Calculations on Cs1 Nb3 O10 Pb2 in Pmc2_1, #26 with r²SCAN yield a minimum CB to CB+1 separation ΔE_min around the CBM of 0.00 eV, a smallest energy separation to the next band among states near the valence band maximum of 0.00 eV, a magnitude of the exchange splitting of the conduction band edge of 0.00 eV and a splitting between the spin-up and spin-down valence band maxima of 0.00 eV.
Calculations on Au1 Ca1 Mg2 in Cmcm, #63 with PBEsol with the coupling to phonons yield an electronic heat capacity coefficient γel of 5.75 mJ/(mol K²).
With r2SCAN+rVV10, from the optical spectrum, we obtain for Ba1 Bi2 Mg1 in I4/mmm, #139 an ωp,intra of 3.32 eV.
Calculations on Mg2ZnGa2 in I4/mmm with r²SCAN yield an E_form of -0.03 eV atom⁻¹.
With r²SCAN, we obtain for InPS4 in I-4 a CBM effective mass of 0.59 m_e.
Calculations on Cd3 Pt1 in P4/mmm, #123 with r²SCAN yield an E_form of -0.23 eV atom⁻¹.
With r²SCAN, we obtain for H2 Nb2 Ru1 in I4/mmm, #139 a mass density of 9.02 g/cm3, a cohesive energy (E_coh) of 4.98 eV atom⁻¹ and a D(EF) of 0.72 per eV per atom.
Calculations on Mg2 Pt4 Si1 in P4/mmm, #123 with r²SCAN yield a ρ(300 K) for 8 nm × 8 nm wire from r2SCAN of 16.1 uOhm cm.
With HSE06, we obtain for Hg1 Na2 O2 in I4/mmm, #139 a calculated bandgap of 2.90 eV.
With r2SCAN+rVV10, we obtain for Au2 Bi1 K1 in Cmcm, #63 a magnetic moment per atom of 0.00 μB per atom.
Calculations on Au2 Ba4 Ni1 Pt1 in Pmm2, #25 with r²SCAN yield a volume of 31.7 Å^3/atom.
Calculations on Pb1 S2 Sr1 in P4/mmm, #123 with r²SCAN yield an electron density-of-states effective mass of 0.38 m_e, a m*e along the lightest axis of 0.14 m_e, an effective electron mass mn* in the direction of largest mass of 0.75 m_e, an energy separation to the next conduction band at the CBM of 0.46 eV, a density of states effective mass of holes mdh of 0.27 m_e and a smallest principal effective mass of holes of 0.17 m_e.